First-principles data

an O vacancy near the interface of amorphous SiO2 on monolayer MoS2, 5.1 Å into the amorphous SiO2 from interface 1, at a site bonded to 2 Si | r2SCAN+rVV10 (remark: one site in one model; one charge is only metastable; not converged with the cell's size; the same calculation in HSE06 missed its lab check) | E$_{t}$ − E$_{V}$ (+2/0, ML MoS$_{2}$): -0.05 eV
oxygen interstitial (O_i) in the vicinity of the monolayer MoS$_{2}$/a-HfO$_{2}$ interface, 0.1 Å into the monolayer MoS2 from interface 1, bonded to 1 S at charge 0, bonded to 1 H + 1 Hf at charge -2 | TASK (remark: one site in one model; a metastable level in HSE06; the defect moves or rebonds away from this site; the same calculation in HSE06 missed its lab check) | E$_{t}$ − E$_{V}$ (-1/-2, ML MoS$_{2}$): 0.96 eV
interstitial H near the interface of amorphous Al2O3 on monolayer MoS2, 2.4 Å into the amorphous Al2O3 from interface 1, bonded to 1 O at charge +1, bonded to 1 H at charge -1 | HSE06+D3(BJ) (remark: one site in one model; one charge is only metastable; its depth differs with its charge; this method missed its lab check) | E$_{t}$ − E$_{V}$ (+1/0, ML MoS$_{2}$): 4.45 eV | ε(+1/0) below the CBM of monolayer MoS$_{2}$: -2.33 eV | thermodynamic charge-state transition energy (+1/0) measured from the valence band top of amorphous Al$_{2}$O$_{3}$: 5.10 eV | trap depth below the conduction band of amorphous Al$_{2}$O$_{3}$, +1/0 transition: 0.34 eV
N-vacancy–F complex near the interface of h-BN on a single MoS$_{2}$ layer, 1.8 Å into the h-BN from interface 1 | r2SCAN+rVV10 (remark: one site in one model; a metastable level in HSE06; includes a wider rearrangement of the stack; its depth differs with its charge; the same calculation in HSE06 missed its lab check) | E$_{t}$ − E$_{V}$ (+1/0, ML MoS$_{2}$): 0.52 eV